Calculated properties

When AlTaO4 (space group C2/c) is calculated with PBEsol, the average nearest-neighbor distance at the 8-coordinate Al site is 2.190 Å.